Computed values

Within PBE+D3(BJ), AlB2GaN4 in No. 156 is found to have a volume of 10.2 Å³/atom.
Within PBE+D3(BJ), trigonal Se in P3221 (-0.5% biaxial strain in the (0001) plane) is found to have a lattice constant a of 4.042 Å, a lattice constant c of 5.148 Å, a density of 5.402 g/cm³, a mean distance to the nearest neighbour of 2.447 Å, a shortest distance from Se to its first shell of neighbours of 2.447 Å and a longest distance from Se to its first shell of neighbours of 2.447 Å. Experimentally, unstrained Se (hexagonal A8, P3121) has a = 4.366, c = 4.954 Å. Experimentally, unstrained Se (hexagonal chains, P3121) has a density of 4.81 g/cm³ (298 K).
Within SevenNet-l3i5 (machine-learned potential), BaO6SrZr2 in No. 225 is found to have a volume of 15.1 Å³/atom.
C2Ge2Si3Zr in No. 35 (5 GPa) was studied in PBEsol, where its volume equals 15.1 Å³/atom.
MoS2Se2W in No. 187 (-3.6% biaxial (0001) strain at constant perpendicular cell length) was studied in GFN1-xTB (tight binding) (remark: doubtful: it relaxed to a cell whose proportions differ from the given one's by over 8%; without LO-TO splitting), where its highest zone-center phonon equals 459 cm-1.
Within rVV10, Al5InN5Sb in No. 156 is found to have a density of states within about 0.4 eV of the Fermi level of 0.128 states/eV per atom.
A sheet of zirconium(IV) sulfide (ZrS2) (-0.75% uniaxial strain along the shortest lattice vector) was studied in LDA, where its electron affinity equals 5.56 eV.
Within SevenNet-l3i5 (machine-learned potential), GeNi2Pd2Si3 in No. 6 is found to have a shear modulus (Hill average) of 31.19 GPa and a Young's modulus (Hill average) of 87.51 GPa.